Computed values

r2SCAN meta-GGA gives SnSr₂O₄ (space group P4₂/ncm, No. 138) ((001) plane strained biaxially by +3.6%) a lattice parameter a of 5.989 angstrom, a c of 12.18 angstrom, a mass density of 5.443 g/cm³, a mean NN distance of 2.167 angstrom, a minimum first-shell distance around O of 2.031 angstrom and a longest O–neighbour distance in the first coordination sphere of 2.149 angstrom.
When unstrained PdSe2 (distorted pyrite-type orthorhombic, Pbca) is measured, the density is 6.77 g/cm³. rVV10 gives PdSe2 (space group P21/c) (-3% biaxial strain in the (010) plane) a lattice parameter a of 4.127 angstrom, a lattice constant b of 6.002 angstrom, a c of 5.861 angstrom, a mass density of 6.719 g/cm³, a mean NN distance of 2.463 angstrom and a minimum first-shell distance around Pd of 2.486 angstrom.
r2SCAN meta-GGA predicts that Ti₂MgC (space group R3̄m, No. 166) has a lattice parameter a of 3.090 angstrom, a c of 22.28 angstrom, a mass density of 3.569 g/cm³, a mean NN distance of 2.355 angstrom, a minimum first-shell distance around Mg of 3.090 angstrom and a longest Mg–neighbour distance in the first coordination sphere of 3.142 angstrom.
r2SCAN+rVV10 predicts that Zr2Pt2Se5Te3 (space group Pm) has a lattice parameter a of 6.292 angstrom, a lattice constant b of 3.828 angstrom, a c of 12.59 angstrom, a mass density of 7.403 g/cm³, a mean NN distance of 2.607 angstrom and a lattice angle β of the conventional cell of 92.78 °.
HSE06+D3 predicts that C2H6Hg (space group P21/c) (at 0.5 GPa) has a lattice parameter a of 7.284 angstrom, a lattice constant b of 7.830 angstrom, a c of 7.622 angstrom, a mass density of 3.998 g/cm³, a mean NN distance of 1.203 angstrom and a minimum first-shell distance around H of 1.089 angstrom.
r2SCAN meta-GGA predicts that PtPdSi (space group Amm2) (-1.5% uniaxial strain along [100]) has a lattice parameter a of 3.506 angstrom, a lattice constant b of 11.23 angstrom, a c of 6.533 angstrom, a mass density of 12.76 g/cm³, a mean NN distance of 2.452 angstrom and a minimum first-shell distance around Pt of 2.398 angstrom.
r2SCAN meta-GGA predicts that La2Cr2C3 (space group C2/m) has a lattice parameter a of 10.37 angstrom, a lattice constant b of 3.595 angstrom, a c of 5.900 angstrom, a mass density of 6.521 g/cm³, a mean NN distance of 2.114 angstrom and a lattice angle β of the conventional cell of 104.6 °.
DFT (PBEsol) gives AgHSe (space group Cc, No. 9) (remark: doubtful) a lattice parameter a of 5.480 angstrom and an average distance from the Ag site to its 12 nearest neighbors of 2.975 angstrom.
r2SCAN meta-GGA gives Ga₅InB₂P₈ (space group R3m, No. 160) (ε_[0001] = +0.8%, uniaxial) a lattice parameter a of 3.735 angstrom, a c of 74.76 angstrom, a mass density of 4.043 g/cm³, a mean NN distance of 2.230 angstrom, a minimum first-shell distance around B of 1.963 angstrom and a longest B–neighbour distance in the first coordination sphere of 1.964 angstrom.
r2SCAN meta-GGA predicts that Ir₈Fe (space group I4/mmm, No. 139) ((001) plane strained biaxially by +1%) has a lattice parameter a of 8.200 angstrom, a c of 3.794 angstrom, a mass density of 20.75 g/cm³, a mean NN distance of 2.703 angstrom, a minimum first-shell distance around Ir of 2.699 angstrom and a longest Ir–neighbour distance in the first coordination sphere of 2.743 angstrom.
r2SCAN meta-GGA predicts that Ta₃NbC₂ (space group C2/m, No. 12) ((001) plane strained biaxially by -1.5%) has a lattice parameter a of 9.757 angstrom, a lattice constant b of 6.146 angstrom, a c of 7.356 angstrom, a mass density of 13.38 g/cm³, a mean NN distance of 2.174 angstrom and a minimum first-shell distance around Nb of 2.177 angstrom.
Measurements on Ni2GeO4 (spinel, Fd-3m) at ambient pressure find a = 8.221 Å. HSE06 hybrid DFT gives spinel Ni₂GeO₄ (at p = 2.5 GPa) a lattice parameter a of 8.196 angstrom, a mass density of 6.129 g/cm³, a mean NN distance of 1.850 angstrom, a minimum first-shell distance around Ni of 2.052 angstrom, a longest Ni–neighbour distance in the first coordination sphere of 2.052 angstrom and a ΔV/V_0 of -1.174 %.